DFT results

GGA-PBEsol run on CuHfPtZn (F-43m), cell parameters taken from TaPtCuZn finished: lowest ω_opt(Γ) (< 0 if imaginary) = 118.3 cm⁻¹
r²SCAN run on chalcopyrite zinc silicon diphosphide (I-42d), uniaxial strain ε = +1.6% along [100] finished: calculated band gap = 1.50 eV [measured: unstrained ZnSiP2 (chalcopyrite, I-42d): band gap = 2.1 eV]
PET-OMAD-S (machine-learned potential) run on AlGaN2 (Pmmn), +4.5% shear, axes [010] and [001] finished: mean phonon thermal conductivity κ_ph at a temperature of 300 K = 13.65 W/m·K, mean κ_lat of the monoisotopic crystal at T = 300 K = 13.71 W/m·K
GGA-PBEsol run on LaP2Sc (P4/mmm) finished: mass per unit volume = 4.483 g/cm3, mean nearest-neighbour distance = 2.818 Å, length of lattice vector a = 4.019 Å, lattice parameter c = 5.636 Å, ⟨d_NN⟩ (Sc site, 6-fold coordination) = 2.834 Å